Computed values

compound & theory & remark & result \\
\hline
a-Be0.8Hf0.2O1.2/InGaAs2 insulator-semiconductor interface & dielectric-dependent PBE0 & a learned potential made the glass; this method failed its lab check & theoretical E_g (insulator) 7.414 eV \\
Fd-3m TiW(111) [bcc (111)] on R3m InGaZnO4(11-20) & r2SCAN+rVV10 & this method failed a lab check: work of separation & interface separation energy 3.42 J/m^2 \\
tetragonal Ta2Se(001)/hexagonal NbN(10-10) & r2SCAN+rVV10 & - & interface separation energy 0.68 J/m^2; closest atomic contact across the interface 2.95 Å; contact potential -1.84 eV \\
hexagonal MoP(10-10)/tetragonal Ba2HfS4(001) & r2SCAN+rVV10 & this method failed a lab check: work of separation & interface separation energy 0.79 J/m^2 \\